tetragonal LaCoAs2 (P4/nmm) / PBEsol (remark: without LO-TO splitting) / highest-frequency Γ mode without LO–TO splitting 273 cm^-1
Co3Zn2Ge2 (R-3m) / PBEsol (remark: without LO-TO splitting) / highest-frequency Γ mode without LO–TO splitting 301 cm^-1
monoclinic Ba2PtPd (P2_1/m) / PBEsol (remark: without LO-TO splitting) / highest-frequency Γ mode without LO–TO splitting 121 cm^-1
trigonal BaPtTeO6 (P312) / PBEsol (remark: without LO-TO splitting) / highest-frequency Γ mode without LO–TO splitting 650 cm^-1
monoclinic Sc2AgGa2 (C2/m) / PBEsol (remark: without LO-TO splitting) / highest-frequency Γ mode without LO–TO splitting 253 cm^-1
Tl3In2I5 (C2/m) / PET-OMat-S (machine-learned potential) (remark: without LO-TO splitting) / highest-frequency Γ mode without LO–TO splitting 68 cm^-1
tetragonal PtAuAgZn (P4mm) / PET-MAD-S 1.6 (machine-learned potential) (remark: without LO-TO splitting) / highest-frequency Γ mode without LO–TO splitting 197 cm^-1
tetragonal CrCo3 (I4/mmm) / PBEsol (remark: doubtful; without LO-TO splitting) / highest-frequency Γ mode without LO–TO splitting 268 cm^-1
tetragonal Sc3VRu4 (P4/mmm) / PET-OMat-S (machine-learned potential) (remark: without LO-TO splitting) / highest-frequency Γ mode without LO–TO splitting 325 cm^-1
RuRh4Al5 (P4/mmm) / PET-MAD-S 1.6 (machine-learned potential) (remark: without LO-TO splitting) / highest-frequency Γ mode without LO–TO splitting 398 cm^-1
tetragonal Ti2WAl (P4/mmm) / PBEsol (remark: without LO-TO splitting) / highest-frequency Γ mode without LO–TO splitting 315 cm^-1
tetragonal VPt4 (I4/m) / PBEsol (remark: without LO-TO splitting) / highest-frequency Γ mode without LO–TO splitting 191 cm^-1
tetragonal AuAg4 (I4/mmm) / EAM (force field) (remark: without LO-TO splitting) / highest-frequency Γ mode without LO–TO splitting 163 cm^-1
ZrTiAs2 (R3m) / PET-OMat-S (machine-learned potential) (remark: without LO-TO splitting) / highest-frequency Γ mode without LO–TO splitting 283 cm^-1
Hf5Zn (Cmmm) / PBEsol (remark: without LO-TO splitting) / highest-frequency Γ mode without LO–TO splitting 148 cm^-1
Sc5RhAu4 (P4/mmm) / PET-OMat-S (machine-learned potential) (remark: without LO-TO splitting) / highest-frequency Γ mode without LO–TO splitting 272 cm^-1
La2SbSe (R-3m) / PBEsol (remark: without LO-TO splitting) / highest-frequency Γ mode without LO–TO splitting 162 cm^-1
tetragonal Ag3Al5 (P4/mmm) / PET-OMat-S (machine-learned potential) (remark: without LO-TO splitting) / highest-frequency Γ mode without LO–TO splitting 301 cm^-1
tetragonal Ta4Mn (I4/m) / MACE-MPA-0 (machine-learned potential) (remark: without LO-TO splitting) / highest-frequency Γ mode without LO–TO splitting 196 cm^-1
LaMnRuP2 (I-4m2) / PBEsol (remark: without LO-TO splitting) / highest-frequency Γ mode without LO–TO splitting 415 cm^-1
orthorhombic NbRu5 (Cmmm) / PET-OMat-S (machine-learned potential) (remark: without LO-TO splitting) / highest-frequency Γ mode without LO–TO splitting 222 cm^-1
CaGa3Al (I4mm) / PBEsol (remark: without LO-TO splitting) / highest-frequency Γ mode without LO–TO splitting 355 cm^-1
MnNiCu2 (I-4m2) / PET-OMat-S (machine-learned potential) (remark: without LO-TO splitting) / highest-frequency Γ mode without LO–TO splitting 260 cm^-1
trigonal FrK2H3 (P-3m1) / PBEsol (remark: without LO-TO splitting) / highest-frequency Γ mode without LO–TO splitting 750 cm^-1